DFT results

When the reaction O-[C3H9Si]* + Hf(OiPr)4 → O-Hf(OiPr)3* + [C3H9Si]OiPr (Hf(OiPr)4 = tetraisopropoxohafnium) at a full inhibitor layer of (dimethylamino)trimethylsilane (bound by SiMe3(NMe2) + H* → SiC3H9* + C2H7N; 2.5 per nm²) on a-HfO2 with an OH site density of 6.7 sites/nm² (1.19 nm² periodic slab, gas held at 10 Pa) is calculated with transition-state theory on HSE06-D3(BJ)//r2SCAN+rVV10 (remark: not checked against measurements; crowded by its periodic images; one patch of a glass that a learned potential made; with estimated vibrations), the log10 of the rate constant from the adsorbed state in s⁻¹ at 250 °C is -5.0.
We ran transition-state theory on optB88-vdW//r2SCAN+rVV10 on the reaction AlH3(NMe3) → AlH2(NMe3)* + H* (AlH3(NMe3) = trihydrido(trimethylamine)aluminium) on clean TiN(100) surface (1.16 nm² periodic slab, gas held at 10 Pa) (remark: r2SCAN+rVV10 missed its lab check on sticking probabilities; its electronic state is in doubt; with estimated vibrations) and found that its log10 of the rate constant from the adsorbed state in s⁻¹ at 250 °C is 0.8.